- Ba2GaNbN4 in C2/c: HSE06 magnetic moment 0.00 μB per atom
- La3Ti2Ge4N11 in Pc: r2SCAN density ρ 5.44 g/cm3, energy above the lowest-energy combination of other phases 22 meV atom⁻¹, cohesive energy of the solid 5.48 eV/atom
- Au₂SnSb in P6₃/mmc: r2SCAN density ρ 11.34 g/cm3, energy above the lowest-energy combination of other phases 29 meV atom⁻¹, cohesive energy of the solid 3.22 eV/atom, density of states at the Fermi energy 0.38 per eV per atom
- ScPtZn in Cmcm: r2SCAN electron-phonon resistivity at 300 K along the direction of highest conductivity 9.09 micro-ohm cm, resistivity anisotropy ρ_max/ρ_min 2.66, Ziman resistivity ρ_e-ph at T = 77 K (r²SCAN) 2.47 micro-ohm cm, temperature coefficient of the phonon-limited resistivity at 300 K in r2SCAN 0.359 % per K, electron transport lifetime τ_tr at 300 K (Drude model, r2SCAN) 13.6 fs, plasma energy ħω_p (r2SCAN) 4.96 eV
- SnGe₂O₆ in P3̄1m, temperature: 300: r2SCAN κ_ph ∥ c (300 K, BTE, r2SCAN) 31.65 W m⁻¹ K⁻¹, relative increase in r²SCAN κ_lat at T = 300 K on removing phonon-isotope scattering 4.1 %
- Ag₂ZnSiTe₄ in I4̄2m, temperature: 300: r2SCAN highest principal lattice thermal conductivity (LTC) at 300 K from an r2SCAN phonon BTE calculation 1.57 W m⁻¹ K⁻¹, isotopically pure average lattice thermal conductivity at 300 K (r2SCAN, BTE) 1.43 W m⁻¹ K⁻¹, τ_4ph⁻¹/τ_tot⁻¹ for heat-carrying modes (r2SCAN-BTE, T = 300 K) 21.3 %, phonon MFP at 50% of cumulative κ_L at 300 K from the Boltzmann transport equation with r2SCAN 29.4 nm, lattice thermal conductivity along the a axis at 300 K from the Boltzmann transport equation with r2SCAN 1.57 W m⁻¹ K⁻¹, component of the lattice thermal conductivity tensor along b at 300 K (DFT-r2SCAN, BTE) 1.57 W m⁻¹ K⁻¹
- ZrNbC₂ in P4/nmm, spin-orbit: if heavy: r²SCAN with the coupling to phonons Sommerfeld coefficient γ (r2SCAN, SOC-corrected where applicable) 6.38 mJ/(mol K²)
- (NO)(PF6) in P212121: r²SCAN+rVV10 magnetic moment 0.00 μB per atom
- MgCrP2O7 in C2: r²SCAN+U bulk modulus 121 GPa
- WO₃ in P2/c: DD-r²SCANH with spin-orbit coupling computed energy gap 3.57 eV [experiment: WO3 (phase not stated): band gap = 2.8 eV (orthorhombic)]
- YNiAl5 in P4/mmm: r2SCAN ΔH_f -0.48 eV/atom
- BeIrSbS2 in Pca21: r²SCAN+rVV10 density ρ 7.56 g/cm3, energy above the lowest-energy combination of other phases 83 meV atom⁻¹, cohesive energy of the solid 4.86 eV/atom
- MgGeP2 in I-42d: r²SCAN+rVV10 computed energy gap 1.65 eV [experiment: MgGeP2 (sphalerite, F-43m): band gap = 2.0 eV]
- Pd₆Ag₂P in Fm3̄m: r2SCAN modulus of elasticity in shear 27 GPa, elastic modulus 78 GPa
- RbBaSnNbO6 in F-43m, temperature: 300: HSE06 HSE06 BTE lattice thermal conductivity κ_L in the best-conducting direction at 300 K 8.50 W m⁻¹ K⁻¹, mean lattice contribution to the thermal conductivity at 300 K with all elements monoisotopic (Boltzmann equation, HSE06) 8.59 W m⁻¹ K⁻¹, Γ_4ph/Γ_total of heat-carrying modes (300 K, BTE, HSE06) 5.0 %, phonon MFP at 50% of cumulative κ_L at 300 K from the HSE06 Boltzmann transport equation 37.8 nm, lattice contribution to the a-axis thermal conductivity at 300 K (HSE06 + BTE) 8.50 W m⁻¹ K⁻¹, κ_lat along the b axis at 300 K from the phonon Boltzmann equation in HSE06 8.50 W m⁻¹ K⁻¹
- TiNiPd₂ in Cmcm: r2SCAN ΔH_f -0.56 eV/atom
- MgZr₄C₅ in I4/m: r2SCAN modulus of elasticity in shear 113 GPa, elastic modulus 284 GPa
- Hg₂CoMoO₆ in P1̄: r²SCAN+U bulk modulus 33 GPa
- Be₃SiO₅ in P1̄: HSE06 computed energy gap 7.53 eV
- TaNb9O in P4/mmm: r2SCAN volume per atom 16.9 Å^3/atom
- IrSiS(001) surface in P2₁/c: r2SCAN WF 5.26 eV
- SbOCl in R3̄: r²SCAN+rVV10 magnetic moment 0.00 μB per atom
- SrCa₆Pd₃O₁₂(111̄) surface in P2/c: r2SCAN surface energy 0.91 J/m²
- LiLa₂Ge₆ in Amm2: r2SCAN magnetic moment 0.00 μB per atom
- MnFe6Co2 in C2/m, (111) surface: r2SCAN WF 4.02 eV
- ScZrN₂ in R3̄m: r2SCAN density ρ 5.82 g/cm3, energy above the lowest-energy combination of other phases 11 meV atom⁻¹, cohesive energy of the solid 6.91 eV/atom, density of states at the Fermi energy 0.24 per eV per atom
- PaCoPb in F4̄3m: HSE06 computed energy gap 0.98 eV
- Pd₃Se₄ in C2/m: r²SCAN+rVV10, from the Fermi surface average plasma frequency 3.52 eV
- ordered Ge₀.₂₅Si₀.₇₅ in I4̄2d, temperature: 300: HSE06 c-axis lattice thermal conductivity at 300 K from the Boltzmann transport equation with HSE06 67.82 W m⁻¹ K⁻¹ [experiment: Ge0.25Si0.75 (alloy, amorphous): thermal conductivity = 0.76 W/(m K) (298 K, sputtered film, out-of-plane)]
- HfSeS in R3m: HSE06+D3 computed smallest direct band-gap energy E_g,dir 2.36 eV, density ρ 6.95 g/cm3, energy above the lowest-energy combination of other phases 14 meV atom⁻¹
- LiVO₃ in Cc: r2SCAN density ρ 2.31 g/cm3, energy above the lowest-energy combination of other phases 27 meV atom⁻¹, cohesive energy of the solid 5.44 eV/atom [experiment: LiVO3 (C2/c): density = 3.005 g/cm³ (single crystal, Archimedes)]
- SrCu₂Ge₂O₇ in Pnma: r²SCAN+U magnetic moment 0.00 μB per atom